Computed values

Formula, Space group, System, Method, Remark, Surface formation energy [J/m2]
TaMn2B4, Immm, "(010) facet, 7.8 Å thick layer", DFT (PBEsol), -, 3.86
NiAuSn3, P21/c, "(110) facet, 9.2 Å thick layer", DFT (PBEsol), -, 0.58
Hg2Zn2SeTe3, P3m1, "(11-20) facet, 4.4 Å thick layer", hybrid DFT (HSE06), doubtful: it includes the strain energy of another functional's geometry, 0.12
MgRh2, P63/mmc, "(10-10) facet, 8.8 Å thick layer", HSE12, doubtful: it includes the strain energy of another functional's geometry, 1.66
Pd4Cu5, I4/mmm, "(100) facet, 8.0 Å thick layer", WC, -, 2.12
Tl2SeI4, I4/mmm, "(101) facet, 17.6 Å thick layer", r2SCAN+SOC, doubtful: it includes the strain energy of another functional's geometry, 0.07
Ir5Pt, P4/mmm, "(110) facet, 3.8 Å thick layer", PET-OMAD-S (machine-learned potential), -, 2.85
Y4ScCu5, P4/mmm, "(110) surface, 9.6 Å film", DFT (PBEsol), -, 1.22